{"formula": "H-covered 4H-SiC(0001) with bilayer steps, apart from the reacting sites", "case": "reaction C2H4(g) → C2H4* (addition to dangling bonds; one C atom bonds to each site) at an atom of a step's edge and the lower terrace's nearest (bare C and bare Si), surface supercell of 2.62 nm²", "xc": "r²SCAN+rVV10", "d(C-C) of the new bond, product [angstrom]": 1.58, "length of the newly formed C-Si bond in the product [angstrom]": 1.91}